r²SCAN+rVV10 predicts that the reaction MoCl5 → MoCl4* + Cl* at a full inhibitor layer of 3-hexyne (bound by hexyne → C6H9* + ½ H2; 3.2 per nm²) on clean ruthenium (0001) surface (1.57 nm² cell) (remark: an unconfirmed saddle) has a transition-state Bader charge of the reacting Ru atom of 0.21 e, a transition-state Bader charge of the reacting Mo atom of 1.82 e and a transition-state Bader charge of the reacting Cl atom of -0.63 e.